Calculated properties

NaS (space group P-62m), at 6 GPa by GGA-PBEsol -> calculated bandgap energy 0.61 eV
Ti2CGe MAX phase (space group P63/mmc), +3% uniaxial strain along [0001], other dimensions held by GGA-PBEsol -> calculated bandgap energy 0.00 eV; vs measured: unstrained Ti2CGe (P63/mmc): band gap = 0 eV (a metal, no gap)